## W2SnZrN6 (P4/mmm)
r2SCAN+rVV10 results
atomic volume: 14.1 Å³/atom